First-principles data

At the CCSD(T)//PBE0-D3(BJ) level, the gas-phase reaction In(iPr-amd) + H2O → In(OH) + HiPr-amd (iPr-amd: N,N'-diisopropylacetamidinato) (remark: not checked against measurements; the saddle lies below the separated products; the reactants first form a complex; the barrier from the reactants' complex may be much higher) shows a one-step barrier height in enthalpy at 298 K with respect to the free reactants of -17.2 kJ mol⁻¹.

At the r2SCAN-D4//PBE0-D3(BJ) level, the gas-phase reaction LaCp3 + HF → LaCp2F + CpH (remark: not checked against measurements; the saddle lies below the separated products; the reactants first form a complex; the barrier from the reactants' complex may be much higher) shows a one-step barrier height in enthalpy at 298 K with respect to the free reactants of -39.2 kJ mol⁻¹.

According to ωB97M-V//PBE0-D3(BJ), the gas-phase reaction ZnEt2 → ZnHEt + C2H4 (remark: not checked against measurements) has a ΔH^‡(298 K), single step of 188.2 kJ mol⁻¹, an activation Gibbs energy ΔG‡ at 298 K and 1 bar for a single step of 193 kJ mol⁻¹, an activation Gibbs energy ΔG‡ at 500 K and 1 bar for a single step of 196 kJ mol⁻¹ and an activation Gibbs energy ΔG‡ at 700 K and 1 bar for a single step of 199 kJ mol⁻¹.

According to PBE0-D3(BJ)//ωB97X-D3(BJ), the gas-phase reaction Hf(CH3O)3Cp + Si(NH2)4 → Hf(NHSi(NH2)3)(CH3O)2Cp + CH3OH (second reactant: a molecular model of an amino group; surface modeled: silicon nitride) (remark: not checked against measurements; the saddle lies below the separated products; another of the model's groups binds in the highest saddle, which may lie too low) has an activation enthalpy at 298 K relative to the separated reactants on the singlet surface of -6.3 kJ mol⁻¹.

According to CCSD(T)//ωB97X-D3(BJ), the gas-phase protolysis Al(CH3)2Cl + HI → Al(CH3)2I + HCl (remark: the same calculation in ωB97M-V missed its lab check on activation energies; the saddle lies below the separated products; its basis overbinds saddles with such heavy atoms, so the barrier is probably too low) has an activation enthalpy at 298 K relative to the separated reactants on the singlet surface of 0.8 kJ mol⁻¹.

At the r2SCAN-D4//PBE0-D3(BJ) level, the gas-phase reaction ZnH(NEtMe) → ZnH(NHMe) + C2H4 (remark: not checked against measurements) shows a ΔH^‡(298 K), single step of 258.0 kJ mol⁻¹.

According to PBE0-D3(BJ), the gas-phase reaction Zr(MeCp)2Me(OMe) → Zr(MeCp)2HMe + HCHO (remark: not checked against measurements; the saddle lies below the separated products) has a ΔH^‡(298 K), single step of 228.0 kJ mol⁻¹ and an activation entropy ΔS‡ at T = 298 K and p = 1 bar for a single step of -14 J/(mol K).

At the PW6B95-D3(BJ)//ωB97X-D3(BJ) level, the gas-phase reaction Ru(C2H5)Cp(CO) + C6H5OH → RuH(OC6H5)(C2H5)Cp(CO) (second reactant: a molecular model of a phenolic hydroxyl; surface modeled: an oxidised carbon mask, or a resist) (remark: not checked against measurements) shows an activation enthalpy at 298 K relative to the separated reactants on the singlet surface of 87.3 kJ mol⁻¹.

According to ωB97M(2)//PBE0-D3(BJ), the gas-phase reaction SiH3OCH(CH2N(CH3)2)(CH3) → Hdmap + SiH2 (Hdmap: 1-dimethylamino-2-propanol) (remark: the same calculation in ωB97M-V missed its lab check on main-group barriers; the saddle lies below the separated products) has a ΔH‡_298 (single step) of 260.3 kJ mol⁻¹.

At the CCSD(T)//PBE0-D3(BJ) level, the gas-phase reaction Al(N(CH3)2)2Br → AlH(N(CH3)2)Br + CH3NCH2 (remark: the same calculation in ωB97M-V missed its lab check on main-group barriers) shows a ΔH‡_298 (single step) of 179.2 kJ mol⁻¹.

According to CCSD(T)//PBE0-D3(BJ), the gas-phase reaction BiH2(OtBu) → BiH + tBuOH (remark: not checked against measurements; the products need a change of spin) has a ΔH^‡(298 K), single step of 142.4 kJ mol⁻¹.

According to ωB97M-V//ωB97X-D3(BJ), the gas-phase silylation MoHCp(CO)3 + SiH4 → Mo(SiH3)Cp(CO)3 + H2 (remark: not checked against measurements; part of the path wasn't followed, so the barrier may be higher) has an activation enthalpy at 298 K relative to the separated reactants on the singlet surface of 191.7 kJ mol⁻¹.

According to PW6B95-D3(BJ)//ωB97X-D3(BJ), the ligand-exchange pathway from MoF6 + SiCl4 to MoClF5 + SiCl3F in the gas phase (remark: not checked against measurements) has an activation enthalpy at 298 K relative to the separated reactants on the singlet surface of 108.2 kJ mol⁻¹.

At the PBE0-D3(BJ) level, the gas-phase reaction SiHBr3 → SiBr2 + HBr (remark: the same calculation in ωB97M-V missed its lab check on main-group barriers) shows a ΔH‡_298 (single step) of 238.7 kJ mol⁻¹ and a one-step entropy of activation (298 K, 1 bar) of 15 J/(mol K).

At the rev-vdW-DF2//PBE0-D3(BJ) level, the gas-phase reaction Al(CH3O)I2 → AlHI2 + HCHO (remark: the same calculation in ωB97M-V missed its lab check on main-group barriers; the saddle lies below the separated products) shows a ΔH‡_298 (single step) of 168.2 kJ mol⁻¹.

According to PW6B95-D3(BJ)//ωB97X-D3(BJ), the formation of CoHCl(CO)2(NO) from Co(CO)2(NO) and HCl by gas-phase oxidative addition (remark: the same calculation in ωB97M-V missed its lab check on activation energies; spin-contaminated) has an activation enthalpy at 298 K relative to the separated reactants on the singlet surface of 22.2 kJ mol⁻¹.

According to ωB97M(2)//PBE0-D3(BJ), the gas-phase reaction Al(CH3CH(CH2)CH3)2(acac) → Al(CH3CH(CH2)CH3)(acac)(CH3) + CH3CHCH2 (acac: acetylacetonate) (remark: the same calculation in ωB97M-V missed its lab check on main-group barriers) has a ΔH‡_298 (single step) of 249.4 kJ mol⁻¹.

According to CCSD(T)//ωB97M-V, the gas-phase reaction Cu(OiPr) → Cu(OH) + propene (remark: not checked against measurements) has a ΔH^‡(298 K), single step of 228.4 kJ mol⁻¹.

According to PBE0-D3(BJ)//ωB97X-D3(BJ), the ligand-exchange pathway from Ga(C2H5)3 + SiH2Cl2 to Ga(C2H5)2Cl + SiH2ClCH2CH3 in the gas phase (remark: not checked against measurements) has an activation enthalpy at 298 K relative to the separated reactants on the singlet surface of 68.6 kJ mol⁻¹.

According to PW6B95-D3(BJ)//ωB97X-D3(BJ), the gas-phase ligand exchange NbCl5 + SiH2Cl2 → NbHCl4 + SiHCl3 (remark: not checked against measurements) has an activation enthalpy at 298 K relative to the separated reactants on the singlet surface of 54.1 kJ mol⁻¹.

At the ωB97M-V//PBE0-D3(BJ) level, the gas-phase reaction SiBr4 + HF → SiFBr3 + HBr (remark: not checked against measurements; the barrier from the reactants' complex may be much higher) shows a one-step barrier height in enthalpy at 298 K with respect to the free reactants of 122.0 kJ mol⁻¹, an activation Gibbs energy ΔG‡ at 298 K and 1 bar for a single step, with separated reactants as the zero of energy of 159 kJ mol⁻¹, an activation Gibbs energy ΔG‡ at 500 K and 1 bar for a single step, with separated reactants as the zero of energy of 184 kJ mol⁻¹ and an activation Gibbs energy ΔG‡ at 700 K and 1 bar for a single step, with separated reactants as the zero of energy of 210 kJ mol⁻¹.

At the ωB97M-V//PBE0-D3(BJ) level, the gas-phase reaction AlH2(NEt2) → AlH + HNEt2 (remark: not checked against measurements; the program warned about an electronic state) shows a ΔH^‡(298 K), single step of 284.5 kJ mol⁻¹, an activation Gibbs energy ΔG‡ at 298 K and 1 bar for a single step of 283 kJ mol⁻¹, an activation Gibbs energy ΔG‡ at 500 K and 1 bar for a single step of 282 kJ mol⁻¹ and an activation Gibbs energy ΔG‡ at 700 K and 1 bar for a single step of 282 kJ mol⁻¹.

According to r2SCAN-D4//PBE0-D3(BJ), the gas-phase reaction Hf(OMe)4 + NH3 → Hf(NH2)(OMe)3 + MeOH (remark: not checked against measurements; the saddle lies below the separated products; the barrier from the reactants' complex may be much higher) has a one-step barrier height in enthalpy at 298 K with respect to the free reactants of 27.7 kJ mol⁻¹.

At the ωB97M-V//PBE0-D3(BJ) level, the gas-phase reaction BH2(OEt) → BH + EtOH (remark: not checked against measurements; the saddle lies below the separated products) shows a ΔH^‡(298 K), single step of 453.6 kJ mol⁻¹, an activation Gibbs energy ΔG‡ at 298 K and 1 bar for a single step of 452 kJ mol⁻¹, an activation Gibbs energy ΔG‡ at 500 K and 1 bar for a single step of 450 kJ mol⁻¹ and an activation Gibbs energy ΔG‡ at 700 K and 1 bar for a single step of 448 kJ mol⁻¹.